Simulation summary

Task: estimate the DFT (PBEsol) result for CuIn2AsS2 (I-4m2, No. 119).
Answer: ΔEf -0.38 eV/atom

Q: What does DFT (r2SCAN) give for the (110) surface plane of FeB-type ZrSi (6.6 Å film)?
A: The N(E) within ~0.2 eV of EF is 0.412 states/eV per atom.

Q: What does DFT (PBEsol) give for Hf3TiCr2Si4 (Amm2, No. 38)?
A: The ΔEf is -0.68 eV/atom.

Q: What does optB86b-vdW give for the (110) surface plane of WFe2Al (P4/mmm, No. 123) (8.1 Å film)?
A: The WF is 4.93 eV.